First-principles data

Ba4 Bi1 I3 (space group P2/c) by r2SCAN+rVV10 -> energy of formation -1.6 eV per atom
I2 La2 P1 (space group P-3m1) by r2SCAN+rVV10 -> energy of formation -1.8 eV per atom
F7 Rb2 W1 (space group Pmn21) by r2SCAN+U -> energy of formation -3.0 eV per atom
La2 O5 Sc2 (space group Imma) by r²SCAN -> energy of formation -3.5 eV per atom